First-principles data

According to r²SCAN, Mn3WN4 (space group Pmn21) has a resultant moment per magnetic site with spin orientations relaxed of 0.00 μB.
At the r²SCAN level, rutile-like manganese dicyanamide shows a resultant moment per magnetic site with spin orientations relaxed of 0.00 μB.
According to r²SCAN+U, CuFeSc2O5 (space group Pna21) has a resultant moment per magnetic site with spin orientations relaxed of 0.00 μB.
According to r²SCAN, NaIn4Ru3O14 (space group C2) has a resultant moment per magnetic site with spin orientations relaxed of 0.00 μB.